First-principles data

## Li$_4$CaSe$_2$I$_2$ (space group P4/mmm, tetragonal), on the lattice of Li4SrSe2I2
GGA-PBEsol results
average nearest-neighbour interatomic distance: 2.677 Å
mean Ca-site bond distance (CN = 6): 3.149 Å

## CdTaO$_3$ (space group Pm-3m, cubic), on the lattice of HgTaO3
GGA-PBE results
average nearest-neighbour interatomic distance: 2.188 Å
mean Cd-site bond distance (CN = 12): 2.858 Å

## ordered Rb$_{1.5}$K$_{1.5}$AuO (space group P-4m2, tetragonal), +2.4% uniaxial strain along [110], other dimensions held
GGA-PBE results
average nearest-neighbour interatomic distance: 2.956 Å
minimum first-shell coordination distance d$_{min}$ of K: 2.647 Å
longest K–neighbour distance in the first coordination sphere: 2.773 Å

## ScAlN2 (space group R-3m), on the lattice of InAlN2
GGA-PBEsol results
average nearest-neighbour interatomic distance: 2.158 Å
mean Sc-site bond distance (CN = 6): 2.241 Å

## wurtzite ZnO (space group P6$_3$mc, hexagonal), +5.4% shear strain between [1-100] and [0001]
GGA-PBE results
average nearest-neighbour interatomic distance: 2.002 Å
minimum first-shell coordination distance d$_{min}$ of Zn: 2.001 Å
longest Zn–neighbour distance in the first coordination sphere: 2.013 Å

## SrHfCO (space group R3m, rhombohedral), -2.4% biaxial strain in the (0001) plane, other dimensions held
GGA-PBE results
average nearest-neighbour interatomic distance: 2.332 Å
minimum first-shell coordination distance d$_{min}$ of Hf: 2.195 Å
longest Hf–neighbour distance in the first coordination sphere: 2.391 Å

## TiSSe (space group P-3m1), on the lattice of HfSSe
PBE+D3(BJ) results
average nearest-neighbour interatomic distance: 2.537 Å
mean Ti-site bond distance (CN = 6): 2.537 Å

## TaSi$_4$C$_5$ (space group R3m, rhombohedral), on the lattice of GeSi4C5
DFT-LDA results
average nearest-neighbour interatomic distance: 1.871 Å
mean Ta-site bond distance (CN = 4): 2.022 Å

## La$_2$VMoN$_4$ (space group P-6m2, hexagonal), on the lattice of La2TiMoN4
GGA-PBEsol results
average nearest-neighbour interatomic distance: 2.240 Å
mean V-site bond distance (CN = 6): 2.146 Å

## In$_3$NPAs (space group Imm2, orthorhombic), +4.5% shear strain between [010] and [001]
GGA-PBEsol results
average nearest-neighbour interatomic distance: 2.394 Å
minimum first-shell coordination distance d$_{min}$ of As: 2.565 Å
longest As–neighbour distance in the first coordination sphere: 2.596 Å

## alpha-CaF$_2$, +3% uniaxial strain along [001], other dimensions held
GGA-PBEsol results
average nearest-neighbour interatomic distance: 2.374 Å
minimum first-shell coordination distance d$_{min}$ of F: 2.374 Å
longest F–neighbour distance in the first coordination sphere: 2.374 Å

## WV3SeTe7 (space group Pm), on the lattice of WMo3SeTe7
r²SCAN+rVV10 results
average nearest-neighbour interatomic distance: 2.664 Å
mean V-site bond distance (CN = 8): 2.742 Å

## Mo2CrN3 (space group Cmc21), +2.4% biaxial strain in the (001) plane, other dimensions held
GGA-PBEsol results
average nearest-neighbour interatomic distance: 2.109 Å
minimum first-shell coordination distance d$_{min}$ of Mo: 2.136 Å
longest Mo–neighbour distance in the first coordination sphere: 2.204 Å

## ζ-FeZn$_{13}$, +1.5% biaxial strain in the (001) plane, other dimensions held
r²SCAN results
average nearest-neighbour interatomic distance: 2.553 Å
minimum first-shell coordination distance d$_{min}$ of Fe: 2.514 Å
longest Fe–neighbour distance in the first coordination sphere: 2.588 Å

## ordered Mg$_{0.5}$Zn$_{0.5}$O (space group P-4m2, tetragonal), +3.6% shear strain between [110] and [001]
GGA-PBEsol results
average nearest-neighbour interatomic distance: 1.967 Å
minimum first-shell coordination distance d$_{min}$ of Mg: 1.962 Å
longest Mg–neighbour distance in the first coordination sphere: 1.987 Å

## TiNI, nanosheet, +4% uniaxial strain along a shortest lattice vector, other dimensions held
GGA-PBEsol results
average nearest-neighbour interatomic distance: 2.280 Å
distance between the outermost atomic planes: 5.650 Å
minimum first-shell coordination distance d$_{min}$ of N: 2.005 Å
longest N–neighbour distance in the first coordination sphere: 2.048 Å

## PbI$_2$, nanosheet, +1% biaxial strain in its plane
GGA-PBEsol results
average nearest-neighbour interatomic distance: 3.221 Å
distance between the outermost atomic planes: 3.671 Å
minimum first-shell coordination distance d$_{min}$ of Pb: 3.221 Å
longest Pb–neighbour distance in the first coordination sphere: 3.221 Å

## InCu$_3$O$_2$ (space group R-3m, rhombohedral), +1.6% biaxial strain in the (0001) plane, other dimensions held
GGA-PBEsol results
average nearest-neighbour interatomic distance: 1.950 Å
minimum first-shell coordination distance d$_{min}$ of In: 2.505 Å
longest In–neighbour distance in the first coordination sphere: 2.505 Å

## ZnSiO$_3$ (space group C2/m, monoclinic), -2.4% biaxial strain in the (010) plane, other dimensions held
GGA-PBE results
average nearest-neighbour interatomic distance: 1.761 Å
minimum first-shell coordination distance d$_{min}$ of Zn: 1.896 Å
longest Zn–neighbour distance in the first coordination sphere: 1.974 Å

## InGaO$_3$ (space group R-3, rhombohedral), +1% biaxial strain in the (0001) plane, other dimensions held
r²SCAN results
average nearest-neighbour interatomic distance: 2.003 Å
minimum first-shell coordination distance d$_{min}$ of Ga: 1.973 Å
longest Ga–neighbour distance in the first coordination sphere: 2.084 Å

## VSn$_2$S$_6$, nanosheet, -1% biaxial strain in its plane
GGA-PBEsol results
remark: doubtful
average nearest-neighbour interatomic distance: 2.429 Å
distance between the outermost atomic planes: 3.069 Å
minimum first-shell coordination distance d$_{min}$ of S: 2.327 Å
longest S–neighbour distance in the first coordination sphere: 2.597 Å

## Ti4Nb4C5 (space group Cm), +3.6% biaxial strain in the (001) plane, other dimensions held
GGA-PBEsol results
average nearest-neighbour interatomic distance: 2.153 Å
minimum first-shell coordination distance d$_{min}$ of Ti: 2.123 Å
longest Ti–neighbour distance in the first coordination sphere: 2.220 Å

## TiBr3, sheet, +1.5% uniaxial strain along a shortest lattice vector, other dimensions held
GGA-PBEsol results
average nearest-neighbour interatomic distance: 2.529 Å
distance between the outermost atomic planes: 3.061 Å
minimum first-shell coordination distance d$_{min}$ of Br: 2.511 Å
longest Br–neighbour distance in the first coordination sphere: 2.583 Å

## ZrPtSi (space group Pnma, orthorhombic), +1.8% shear strain between [001] and [010]
GGA-PBE results
average nearest-neighbour interatomic distance: 2.574 Å
minimum first-shell coordination distance d$_{min}$ of Zr: 2.765 Å
longest Zr–neighbour distance in the first coordination sphere: 3.503 Å

## CoCu3Sn4 (space group P3m1), on the lattice of CoCu3In4
GGA-PBEsol results
average nearest-neighbour interatomic distance: 2.645 Å
mean Sn-site bond distance (CN = 12): 3.072 Å

## BiRuAl2O6 (space group R3), on the lattice of BiRuFe2O6
GGA-PBEsol results
average nearest-neighbour interatomic distance: 1.969 Å
mean radius of the first coordination shell around the aluminum site: 1.951 Å

## ZrMoP$_2$Cl$_2$, nanosheet
r²SCAN results
average nearest-neighbour interatomic distance: 2.462 Å
distance between the outermost atomic planes: 3.381 Å
cell length a: 3.457 Å
b lattice parameter: 6.181 Å
mean Mo-site bond distance (CN = 6): 2.548 Å

## TiNb$_2$N$_3$ (space group C2/m, monoclinic), +1.5% biaxial strain in the (001) plane, other dimensions held
GGA-PBEsol results
average nearest-neighbour interatomic distance: 2.142 Å
minimum first-shell coordination distance d$_{min}$ of Ti: 2.108 Å
longest Ti–neighbour distance in the first coordination sphere: 2.151 Å

## rhombohedral GaF$_3$, on the lattice of AlF3
GGA-PBEsol results
average nearest-neighbour interatomic distance: 1.910 Å
mean Ga-site bond distance (CN = 6): 1.910 Å

## Fe$_9$PtPd$_2$ (space group Cmmm, orthorhombic), +5.4% shear strain between [100] and [010]
GGA-PBEsol results
average nearest-neighbour interatomic distance: 2.563 Å
minimum first-shell coordination distance d$_{min}$ of Pt: 2.570 Å
longest Pt–neighbour distance in the first coordination sphere: 2.638 Å

## tetragonal BiFeO$_3$, +3% biaxial strain in the (001) plane, other dimensions held
rev-vdW-DF2 results
average nearest-neighbour interatomic distance: 2.011 Å
minimum first-shell coordination distance d$_{min}$ of Fe: 1.838 Å
longest Fe–neighbour distance in the first coordination sphere: 2.019 Å

## HfSiO$_4$ (space group P2$_1$, monoclinic)
GGA-PBEsol results
average nearest-neighbour interatomic distance: 1.677 Å
cell length a: 5.803 Å
b lattice parameter: 9.451 Å
c-axis lattice parameter: 5.803 Å
cell angle beta (conventional cell): 120.0 degrees